Simulation summary

At the GGA-PBE level, CaTiCd4Sb4 (space group P2/m) (uniaxially strained by +2.4% along [010], zero transverse strain) shows a calculated band gap of 0.0 eV.

According to DFT-LDA, Na3ClI2 (space group P-3m1) (ε_biax = +3% in the (0001) plane) has a calculated band gap of 3.0 eV.

According to r2SCAN meta-GGA, Ta3Ti2C5 (space group C2/m) (ε_[010] = +0.75%, uniaxial) has a calculated band gap of 0.0 eV.

At the GGA-PBEsol level, RuCoNi2Ge4 (space group Pm) (+1.5% biaxial strain in the (001) plane) shows a calculated band gap of 0.0 eV.